compound, system, theory, remark, quadrupole coupling C_Q of ⁷¹Ga [MHz], field-gradient asymmetry η
amorphous InGaZnO4 (cooled at 270 K/ps), "Ga atom (with a share of the trapped electrons; neighbours O at 1.86, 1.87 and 1.88 Å; nearest metal Zn at 2.54 Å; 1.76 Å from the defect) at an O vacancy (charge 0; the missing O was bonded to 2 Ga and 1 Zn; nearest metals Zn at 1.6 Å, Ga at 1.8 Å, Ga at 1.8 Å, Zn at 3.2 Å and In at 3.4 Å)", HSE06 on r²SCAN geometries, such values missed their lab check; a learned potential made the glass, -15.8, 0.66